Calculated properties

Calculations on CHCCHCHC/Ir(100) with rev-vdW-DF2 yield a shortest bond from adsorbate C to surface Ir of 1.90 Å, a longest C-C bond length within the adsorbate of 1.46 Å and a longest C-H bond length within the adsorbate of 1.10 Å. Calculations on CH$_3$ adsorbed on the PF$_3$-precovered (2.9 nm⁻²), Al/Ir-terminated IrAl(110) surface (surface cell area 1.02 nm²) with rev-vdW-DF2 yield a shortest bond from adsorbate C to surface Ir of 2.18 Å and a C-H bond length within the adsorbate of 1.10 Å.